{"compound": "Ce3HfO8", "space_group": "Pm-3m", "method": "GGA-PBEsol", "remark": "doubtful: the cell and its end members may not have kept one structure", "ΔH_mix relative to CeO2 (Fm-3m) and HfO2 (Fm-3m) [meV/atom]": 42.60}
{"compound": "CeHfO4", "space_group": "P4/mmm", "method": "r²SCAN", "remark": "doubtful: the cell and its end members may not have kept one structure", "ΔH_mix relative to CeO2 (Fm-3m) and HfO2 (Fm-3m) [meV/atom]": 66.65}